r2SCAN+rVV10 predicts that a tetragonal P4mm BaTiO3(001) ferroelectric capacitor with Rh(001) electrodes under short-circuit boundary conditions (16 cation planes thick, ending in TiO2 below and BaO above, fcc Rh strained to fit the film, abrupt single-domain model, polarized toward the top interface, at the interface that the polarization points away from) (remark: not checked against measurements) has an area-normalised count of contacts from film oxygen to electrode rhodium of 12.7 per nm², a smallest interatomic separation between film-side O and electrode-side Rh of 2.04 angstrom, a mean interfacial bond length between film O and electrode Rh of 2.04 angstrom, an area-normalised count of contacts from film titanium to electrode rhodium of 25.4 per nm², a smallest interatomic separation between film-side Ti and electrode-side Rh of 2.90 angstrom and a mean interfacial bond length between film Ti and electrode Rh of 2.91 angstrom.